rSCAN run on orthorhombic CsPbBr3 (space group Pnma) finished: median optical excitation energy = 6.351 eV
DFT (PBEsol) run on AlB2-type plutonium diboride (space group P6/mmm), +3% uniaxial deformation along [0001], cell otherwise fixed (remark: not the ground state) finished: total magnetic moment per atom = 1.3 μ_B/atom
WC run on PtAgRu6 (space group P2/m) (remark: doubtful: it includes the strain energy of another functional's geometry) finished: heat of formation = 0.2 eV atom⁻¹
PET-OMat-S (machine-learned potential) run on Mn2Fe3Ga4 (space group P-3m1), pressure: 12 GPa finished: atomic volume = 12 Å^3/atom
r2SCAN meta-GGA run on ZrGe3O8 (space group C2/m) finished: heat of formation = -2.3 eV atom⁻¹
PET-MAD-S 1.6 (machine-learned potential) run on Cu8In3Sn (space group R3m) finished: shear modulus (VRH average) = 35.53 GPa, polycrystalline Young's modulus (Hill) = 95.14 GPa, elastic stiffness c11 = 150.6 GPa, elastic stiffness c12 = 76.32 GPa, elastic stiffness c13 = 68.46 GPa, elastic stiffness c33 = 158.0 GPa
BEEF-vdW run on Na3VSe4 (space group Immm) finished: calculated minimum vertical band gap = 0.877 eV
HSE06 hybrid DFT run on MgLa2Zn3Al4 (space group P-4m2) finished: density of states N(E) averaged over approximately EF ± 0.2 eV = 0.246 states/eV per atom, shear modulus (VRH average) = 48.29 GPa, polycrystalline Young's modulus (Hill) = 117.1 GPa, elastic stiffness c11 = 122.2 GPa, elastic stiffness c12 = 30.57 GPa, elastic stiffness c13 = 49.17 GPa
PBEsol+D3 run on Cs3H2F (space group Immm) (remark: doubtful) finished: electron effective mass m* = 0.65 mₑ
r2SCAN meta-GGA run on HfNb3Si2Ge2 (space group Pm), strained +1.2% in shear between [001] and [010] finished: density of states N(E) averaged over approximately EF ± 0.2 eV = 0.523 states/eV per atom, elastic strain energy = 0.903 meV per atom, shear stress τ = 1.482 GPa
HSE06 hybrid DFT run on RbY2TlSe4 (space group P-6m2), biaxial ε∥ = +2%, (11-20) plane finished: atomic volume = 31 Å^3/atom
vdW-DF-C09 run on Mg2HgZnSeTe3 (space group Amm2) (remark: doubtful: it includes the strain energy of another functional's geometry) finished: heat of formation = -0.6 eV atom⁻¹
r2SCAN meta-GGA run on L12 Fe3Ga (space group Pm-3m), +2% uniaxial deformation along [110] finished: density = 8.127 g cm⁻³, average nearest-neighbor distance = 2.562 Å, shortest Fe nearest-neighbour distance = 2.562 Å, longest Fe–X distance (X = first-shell neighbor) = 2.626 Å, average strain perpendicular to the loading direction = -0.759 %
HSEsol run on Heusler MnCo2Sn, biaxial ε∥ = +1.5%, (111) plane finished: calculated E_gap = 0.0 eV
MACE-MPA-0 (machine-learned potential) run on AgSnCl3 (space group P1) (remark: without LO-TO splitting) finished: highest phonon wavenumber at q = 0 (without LO–TO splitting) = 232 cm⁻¹
DFT (PBEsol) run on Fe3Zn (space group I4/mmm) finished: density = 8.311 g cm⁻³, average nearest-neighbor distance = 2.499 Å, lattice parameter a = 3.760 Å, cell parameter along the c axis = 6.583 Å, minimum nearest-neighbour distance for Fe = 2.499 Å
mBEEF run on CsFeSb (space group P4/nmm), pressure: 2 GPa finished: atomic volume = 30 Å^3/atom
HSE06 hybrid DFT run on β-tellurium trioxide, -2.4% uniaxial deformation along [0001], cell otherwise fixed finished: calculated minimum vertical band gap = 3.337 eV, directional harmonic mean hole mass ⟨1/mh*⟩⁻¹ = 2.942 mₑ, elastic strain energy = 6.494 meV per atom, uniaxial stress (+ tensile, − compressive) = -7.564 GPa
r2SCAN meta-GGA run on TaCo4Au (space group F-43m), spin-unpolarized finished: density of states N(E) averaged over approximately EF ± 0.2 eV = 1.778 states/eV per atom, energy relative to the ferromagnetically initialized state = 266.0 meV per Co atom
r2SCAN+rVV10+SOC run on Ru4CoIr7 (space group C2), -1.2% uniaxial strain along [010] finished: calculated E_gap = 0.0 eV
r2SCAN meta-GGA run on Sn3Si (space group I-42d) finished: heat of formation = 0.3 eV atom⁻¹
r2SCAN meta-GGA run on CuRuSi2 (space group P4/mmm) finished: density of states N(E) averaged over approximately EF ± 0.4 eV = 0.370 states/eV per atom
HSE06 hybrid DFT run on rorisite (CaFCl) (space group P4/nmm), (001) biaxial strain, ε∥ = +2.4%, ε⊥ = 0 finished: average nearest-neighbor distance = 2.597 Å, shortest Cl nearest-neighbour distance = 3.028 Å, longest Cl–X distance (X = first-shell neighbor) = 3.480 Å
rVV10 run on ZrVS3Se (space group Pm), -1.5% uniaxial deformation along [010] finished: longest V–X distance (X = first-shell neighbor) = 2.523 Å, average strain perpendicular to the loading direction = 0.334 %